Simulation summary

Calculations on wurtzite BeS (space group P6$_3$mc) (+2% (0001) biaxial strain, out-of-plane dimension fixed) with r²SCAN yield a calculated electronic band gap of 4.33 eV. Measurements on unstrained BeS (F-43m) find a band gap of 5.5 eV.

Calculations on HfTaSi$_2$C$_4$ (space group P3m1) with MS-PBEl yield a formation energy of -0.04 eV/atom.

Calculations on Rb$_2$ZnGeSe$_4$ (space group I$\bar{4}$2m) with DFT-LDA yield an effective mass of electrons of 0.44 m_0.

With mBEEF, we obtain for Ti$_2$MoCu$_6$ (space group P6/mmm) a formation energy of -0.03 eV/atom.

Calculations on Ba$_3$Bi$_2$O$_8$ (space group R$\bar{3}$m) with MACE-MPA-0 (machine-learned potential) yield a stiffness matrix element C44 of 6.40 GPa and a Poisson's ratio ν$_H$ in the Hill approximation of 0.382.

With r²SCAN, we obtain for CaHgI2 (space group R-3m, #166) (+4.5% biaxial strain in the (11-20) plane, other dimensions held) an average distance from each atom to its closest neighbor of 3.452 Å, a minimum first-shell distance around Ca of 3.153 Å and a first-shell Ca bond distance (max.) of 3.194 Å.

Calculations on NaLiTe (space group P$\bar{6}$2m) with MACE-MPA-0 (machine-learned potential) yield a formation energy of -1.00 eV/atom.

With GGA-PBEsol, we obtain for NbWGeC$_3$ (space group P3m1) a density of states within about 0.2 eV of the Fermi energy of 0.426 states/eV per atom, an arithmetic mean of the Voigt and Reuss shear moduli of 75.56 GPa, a Young's modulus (Voigt–Reuss–Hill average) of 202.5 GPa, a stiffness matrix element C11 of 338.3 GPa, a stiffness matrix element C12 of 124.7 GPa and a stiffness matrix element C13 of 144.1 GPa.

Calculations on TiTe (space group I4$_1$md) with GGA-PBEsol yield a lowest zone-center optical phonon frequency (negative if imaginary) of 114.3 cm^-1.

Calculations on Ta$_3$Ir$_5$ (space group Amm2) with HSE yield a calculated electronic band gap of 0.00 eV.

With r²SCAN, we obtain for ordered MgMnSi$_{0.75}$Ge$_{0.25}$ (space group I4mm) (+1% [110] uniaxial strain) (remark: not the ground state; doubtful: the cells may be in different spin or electronic states, so their differences needn't come from the stated change) an atomic volume of 16.5 A^3/atom.

Calculations on ordered Ge$_{0.5}$Si$_{1.5}$C$_3$ (space group Cm) (under 10 GPa) with GFN1-xTB (tight binding) (remark: doubtful: it relaxed to a cell whose proportions differ from the given one's by over 8%) yield an atomic volume of 10.0 A^3/atom.

With HSE, we obtain for CuAl5 (space group P-62m) a density of states within about 0.2 eV of the Fermi energy of 0.326 states/eV per atom.

With WC, we obtain for NbNi$_2$ (space group Immm) (remark: doubtful: it includes the strain energy of another functional's geometry) a formation energy of -0.25 eV/atom.

Calculations on CdHgSTe (space group Pmm2) with r²SCAN0 yield a calculated smallest valence-to-conduction band gap at the same k-point of 1.464 eV.

With r²SCAN, we obtain for WO$_3$ (space group P2$_1$/c) (shear strain of +1.2% between the [001] and [010] directions) (remark: without LO-TO splitting) a highest phonon wavenumber at q = 0 (without LO–TO splitting) of 1071 cm^-1.